Calculated properties

α-cristobalite SiO2(101) with 4.9 Q³ silanols/nm², C atom (in C8H11O2Si; bonded to H and 2 C; one of 5 alike) of the adsorbed product of the step O-H* + SiPh(OMe)3 → O-SiPh(OMe)2* + MeOH, surface concentration Γ = 0.61 nm⁻² by r2SCAN on r2SCAN+rVV10 geometries (remark: the product may have lower forms) => ground-state q_Bader(C) -0.03 e, C Bader charge (core-hole state, incl. hole charge) -1.25 e, number of electrons gained by the adsorbate on core-hole formation from Bader analysis, which overestimates the charge transfer 0.06, range of initial-state C 1s core-level shifts among like atoms (max − min) 0.29 eV